Computed values

crystal & space group & case & functional & remark & result \\
\hline
tetragonal AlGa$_3$La & I4mm & - & r2SCAN+SOC & - & near-Fermi-level density of states (DOS, window half-width ≈ 0.2 eV) 0.330 states/eV per atom \\
Ge9C & Cm & (010) surface, 5.8 Å film & DFT-r2SCAN & - & near-Fermi-level density of states (DOS, window half-width ≈ 0.2 eV) 0.311 states/eV per atom \\
rhombohedral GaIrSrBa & R3m & - & DFT-r2SCAN & - & near-Fermi-level density of states (DOS, window half-width ≈ 0.2 eV) 0.761 states/eV per atom; Fermi-surface average of v$_F$ 2.716 10⁵ m/s \\
AuCu2Zn & Pmmm & (110) surface, 17.4 Å film & DFT-r2SCAN & - & near-Fermi-level density of states (DOS, window half-width ≈ 0.2 eV) 0.284 states/eV per atom \\
monoclinic Ag$_2$PtBa$_4$ & C2/m & (110) surface plane, 4.5 Å thin film & r2SCAN+D3(BJ)-ATM & - & near-Fermi-level density of states (DOS, window half-width ≈ 0.2 eV) 0.859 states/eV per atom \\
fluorite-type PtSn2 & Fm-3m & (110) surface, 4.6 Å film & DFT-HSE06 & - & near-Fermi-level density of states (DOS, window half-width ≈ 0.2 eV) 0.519 states/eV per atom \\
MnP-type iridium monosilicide & Pnma & (110) surface plane, 7.0 Å thin film & DFT-PBEsol & - & near-Fermi-level density of states (DOS, window half-width ≈ 0.2 eV) 0.483 states/eV per atom \\
hexagonal Sn$_3$Pd$_2$ & P6$_3$/mmc & (0001) surface plane, 19.5 Å thin film & HISS & - & near-Fermi-level density of states (DOS, window half-width ≈ 0.2 eV) 0.354 states/eV per atom \\
In$_8$ZnAg$_3$ & - & (111)-oriented slab, ≈11 Å thick, In → Al substitution at the outermost In sites & DFT-PBEsol & doubtful & near-Fermi-level density of states (DOS, window half-width ≈ 0.2 eV) 0.373 states/eV per atom \\
tetragonal YMg$_3$Ca$_2$ & P4/mmm & (110) surface plane, 5.4 Å thin film & DFT-PBEsol & doubtful & near-Fermi-level density of states (DOS, window half-width ≈ 0.2 eV) 1.069 states/eV per atom \\
hexagonal Ni$_6$MgGe$_6$ & P6/mmm & (10$\bar{1}$1) surface plane, 7.6 Å thin film & r2SCAN+rVV10 & - & near-Fermi-level density of states (DOS, window half-width ≈ 0.2 eV) 0.464 states/eV per atom \\
ScIr2Ga4 & R-3m & (0001) surface, 13.8 Å film & r2SCAN+D3(BJ)+SOC & - & near-Fermi-level density of states (DOS, window half-width ≈ 0.2 eV) 0.490 states/eV per atom \\
cubic ThSb (thorium monoantimonide) & Pm$\bar{3}$m & (110) surface plane, 10.8 Å thin film & DFT-PBEsol & - & near-Fermi-level density of states (DOS, window half-width ≈ 0.2 eV) 0.877 states/eV per atom \\
orthorhombic Ga$_5$Rh$_6$Sc & Cmmm & (010) surface plane, 12.8 Å thin film & DFT-HSE06 & - & near-Fermi-level density of states (DOS, window half-width ≈ 0.2 eV) 0.281 states/eV per atom \\
Zr4C2SbS & P-6m2 & (11-20) surface, 6.8 Å film & r2SCAN+SOC & - & near-Fermi-level density of states (DOS, window half-width ≈ 0.2 eV) 0.516 states/eV per atom \\
NiTi & Pnma & - & mBEEF & - & near-Fermi-level density of states (DOS, window half-width ≈ 0.2 eV) 0.805 states/eV per atom \\